Computed values

Within PBEsol, YLaO3 in P-3m1, trigonal (-3% biaxial strain in the (0001) plane) is found to have a strain-induced change in total energy of 23.10 meV atom⁻¹ and a direction-averaged in-plane stress σip (positive for tension) of -8.632 GPa.
ST12 Ge (+0.75% uniaxial strain along [110]) was studied in MACE-MPA-0 (machine-learned potential), where its strain-induced change in total energy equals 0.327 meV atom⁻¹ and its stress along the uniaxial loading direction (positive for tension) equals 0.648 GPa.
Within MACE-MPA-0 (machine-learned potential), a 2D sheet of Hf3S2Se2Te2 (-1% biaxial strain in its plane) is found to have a strain-induced change in total energy of 1.700 meV atom⁻¹ and an average in-plane stress σ2D (+ tensile, − compressive) of -0.654 N/m.
Within PBE, a 2D sheet of MoS2 (+1.5% biaxial strain in its plane) is found to have a strain-induced change in total energy of 6.345 meV atom⁻¹ and an average in-plane stress σ2D (+ tensile, − compressive) of 2.333 N/m.
A 2D sheet of ReMoSe4 (+0.8% uniaxial strain in its plane, at right angles to a shortest lattice vector) was studied in SevenNet-0 (machine-learned potential), where its strain-induced change in total energy equals 0.294 meV atom⁻¹ and its in-plane uniaxial stress (+ tensile, − compressive) equals 0.369 N/m.
Within PBE, ordered NiSi0.75Ge0.25 in Pm, monoclinic (-3.6% biaxial strain in the (010) plane) (remark: doubtful) is found to have a strain-induced change in total energy of 16.54 meV atom⁻¹.
NbTa2N3 in P-6, hexagonal (+1% biaxial strain in the (0001) plane) was studied in SevenNet-l3i5 (machine-learned potential), where its strain-induced change in total energy equals 3.932 meV atom⁻¹ and its direction-averaged in-plane stress σip (positive for tension) equals 5.378 GPa.
Ge2Bi2Te5 in R3m, rhombohedral (-1% uniaxial strain along [1-100]) was studied in LDA, where its strain-induced change in total energy equals 0.600 meV atom⁻¹ and its stress along the uniaxial loading direction (positive for tension) equals -0.642 GPa.
GaAs (+1% biaxial strain in the (110) plane) was studied in GFN1-xTB (tight binding), where its strain-induced change in total energy equals 1.618 meV atom⁻¹ and its direction-averaged in-plane stress σip (positive for tension) equals 1.079 GPa.
Within bond-order (force field), ordered CdSe0.4Te0.6 in I-4m2, tetragonal (+2.4% shear strain between [110] and [001]) is found to have a strain-induced change in total energy of 1.316 meV atom⁻¹ and a tangential stress of 0.555 GPa.
Within PET-MAD-S 1.6 (machine-learned potential), ordered Sn0.125Ge0.125Si0.75 in Cm, monoclinic (+0.8% biaxial strain in the (010) plane) is found to have a strain-induced change in total energy of 1.348 meV atom⁻¹ and a direction-averaged in-plane stress σip (positive for tension) of 1.250 GPa.
Within PBE, ZrCdCSe in P3m1, trigonal (-1% uniaxial strain along [0001]) is found to have a strain-induced change in total energy of 0.483 meV atom⁻¹ and a stress along the uniaxial loading direction (positive for tension) of -0.500 GPa.
W2RbO6 in Fm-3m, cubic (+1.5% biaxial strain in the (001) plane) was studied in SevenNet-l3i5 (machine-learned potential), where its strain-induced change in total energy equals 8.806 meV atom⁻¹ and its direction-averaged in-plane stress σip (positive for tension) equals 6.513 GPa.
AgTe3 in Im-3m, cubic (+0.75% uniaxial strain along [111]) was studied in LDA, where its strain-induced change in total energy equals 0.197 meV atom⁻¹ and its stress along the uniaxial loading direction (positive for tension) equals 0.310 GPa.
Within PET-OMat-S (machine-learned potential), W5TaN6 in Pm, monoclinic (+1.6% biaxial strain in the (001) plane) is found to have a strain-induced change in total energy of 8.195 meV atom⁻¹ and a direction-averaged in-plane stress σip (positive for tension) of 7.536 GPa.
Cd3Br4Cl2 in P-1 (-3.6% biaxial strain in the (100) plane) was studied in rev-vdW-DF2, where its strain-induced change in total energy equals 15.53 meV atom⁻¹ and its direction-averaged in-plane stress σip (positive for tension) equals -2.403 GPa.